First-principles data

C40 CrSi2 in P6222 by PET-OMAD-S (machine-learned potential) => softest optical mode frequency at q = 0 (negative if unstable) 192.5 cm^-1
beta-LiAl in Fd-3m, +1% uniaxial strain along [001] by PET-OMAD-S (machine-learned potential) => softest optical mode frequency at q = 0 (negative if unstable) 264.4 cm^-1
zinc selenide ZnSe in P6222 by PET-OMAD-S (machine-learned potential) => softest optical mode frequency at q = 0 (negative if unstable) 45.61 cm^-1
YBi2O4Cl in P4/mmm, +2.25% [001] uniaxial strain, lateral dimensions fixed by PBE => softest optical mode frequency at q = 0 (negative if unstable) 51.67 cm^-1, direction-averaged optical dielectric constant 5.381, zero-frequency electronic refractive index (directional average) 2.320
Fe-Co-Ni compound Fe2CoNi in R-3m by SevenNet-0 (machine-learned potential) => softest optical mode frequency at q = 0 (negative if unstable) 80.81 cm^-1
Mo2Ru2CAs3 in P3m1 by PET-MAD-S 1.6 (machine-learned potential) => softest optical mode frequency at q = 0 (negative if unstable) 64.42 cm^-1
dhcp Au by PET-OMat-S (machine-learned potential) => softest optical mode frequency at q = 0 (negative if unstable) 20.34 cm^-1
Ni6InBi in Pmm2 by PET-OMat-S (machine-learned potential) => softest optical mode frequency at q = 0 (negative if unstable) 83.46 cm^-1
potassium tantalum vanadium oxide K2TaVO6 in P4/mmm by PET-MAD-S 1.6 (machine-learned potential) => softest optical mode frequency at q = 0 (negative if unstable) -533.9 cm^-1
GaAlO3 in R-3c by MACE-MPA-0 (machine-learned potential) => softest optical mode frequency at q = 0 (negative if unstable) -166.2 cm^-1
Cu2TeSe in P-6m2, -1% biaxial strain in the (0001) plane by MACE-MPA-0 (machine-learned potential) (remark: doubtful: it relaxed to a cell whose proportions differ from the given one's by over 8%) => softest optical mode frequency at q = 0 (negative if unstable) 74.40 cm^-1
TlAlPAs in P3m1, on the lattice of InAlPAs by PBEsol => softest optical mode frequency at q = 0 (negative if unstable) 37.06 cm^-1
Cs2AgScCl6 in Fm-3m by r2SCAN => softest optical mode frequency at q = 0 (negative if unstable) 48.44 cm^-1
rock-salt TaC, -2.4% biaxial strain parallel to (001) by r2SCAN => softest optical mode frequency at q = 0 (negative if unstable) 490.1 cm^-1
ruthenium cobalt platinum silicide RuCoPtSi6 in Imm2 by PET-OMat-S (machine-learned potential) (remark: doubtful: it relaxed to a cell whose proportions differ from the given one's by over 8%) => softest optical mode frequency at q = 0 (negative if unstable) 82.91 cm^-1
GeBiSbSe4 in I-4m2 by PET-MAD-S 1.6 (machine-learned potential) => softest optical mode frequency at q = 0 (negative if unstable) -132.4 cm^-1
indium gallium aluminum antimonide InGaAl2Sb4 in Pm by MACE-MPA-0 (machine-learned potential) => softest optical mode frequency at q = 0 (negative if unstable) 40.97 cm^-1
ordered Cd0.5Hg0.5S in P-4m2 by r2SCAN => softest optical mode frequency at q = 0 (negative if unstable) 30.64 cm^-1
yttrium aluminum phosphide Y3AlP4 in Pm-3m by PBEsol => softest optical mode frequency at q = 0 (negative if unstable) -132.4 cm^-1
γ-Mg2SiO4 by rigid-ion Morse (force field) => softest optical mode frequency at q = 0 (negative if unstable) 226.2 cm^-1
ordered GaP0.25As0.75 in Pmm2 by PBE => softest optical mode frequency at q = 0 (negative if unstable) 72.39 cm^-1
titanium sulfide TiS2 in P63/mmc by LDA => softest optical mode frequency at q = 0 (negative if unstable) 20.67 cm^-1
zinc-blende GaAs in F-43m, +4.5% shear strain between [110] and [001] by bond-order (force field) => softest optical mode frequency at q = 0 (negative if unstable) 304.3 cm^-1
tungsten molybdenum silicide W2MoSi6 in C222, +1.5% biaxial (100) strain at constant perpendicular cell length by PET-OMAD-S (machine-learned potential) => softest optical mode frequency at q = 0 (negative if unstable) 136.8 cm^-1